Calculated properties

With hybrid DFT (HSE06), we obtain for Ru2As3P (Pm) (+1.2% biaxial strain parallel to (001)) a unit-cell edge length a of 5.389 Å, a cell parameter along the b axis of 2.973 Å, a c-axis length of 6.075 Å, a calculated density of 7.813 g cm⁻³, a ⟨dNN⟩ of 2.392 Å and a shortest As nearest-neighbour distance of 2.414 Å.
Calculations on Ca2LaPt2PdSn3 (Amm2) with DFT-PBEsol yield a unit-cell edge length a of 4.174 Å, a cell parameter along the b axis of 12.74 Å, a c-axis length of 7.486 Å, a calculated density of 8.940 g cm⁻³ and a ⟨dNN⟩ of 2.872 Å.